First-principles data

monoclinic InGa2Te3 [Cm, no. 8], 2D form, 2-layer
functional: r2SCAN+D3(BJ)
energy of cleavage: 0.27 J/m2

Hf3TaNb2C6 [C2/m], (010) surface, 14.4 Å film
functional: r2SCAN+SOC
density of electronic states g(E) within roughly 0.2 eV on either side of the Fermi level: 0.288 states/eV per atom

tetragonal PuMn2Si2 [I4/mmm, no. 139], (100) facet, film thickness 3.8 Å
functional: LDA
surface energy σ: 1.88 J/m2

orthorhombic TaPt5 [Cmmm, no. 65], (010) facet, film thickness 5.9 Å
functional: r2SCAN+SOC
calculated band gap: 0.00 eV